{"formula": "BaCa2Sn", "sg": "Cmcm", "xc": "HISS", "remark": "without LO-TO splitting", "highest zone-center phonon frequency [cm⁻¹]": 180}
{"formula": "ordered AgGe0.5Si0.5Te2", "sg": "No. 42", "xc": "PET-OMat-S (machine-learned potential)", "remark": "without LO-TO splitting", "highest zone-center phonon frequency [cm⁻¹]": 330}
{"formula": "Nb4W2CoAg", "sg": "No. 166", "xc": "MACE-MPA-0 (machine-learned potential)", "remark": "without LO-TO splitting", "highest zone-center phonon frequency [cm⁻¹]": 191}
{"formula": "CoNi4Ru2Al4", "sg": "No. 156", "xc": "PET-OMat-S (machine-learned potential)", "remark": "without LO-TO splitting", "highest zone-center phonon frequency [cm⁻¹]": 347}